compound  space group  theory  lowest q = 0 optical phonon frequency ν_opt (minus sign if imaginary) [cm⁻¹]
Ni-Pt-Pd compound Ni2PtPd  I4/mmm, No. 139  PET-OMat-S (machine-learned potential)  115.0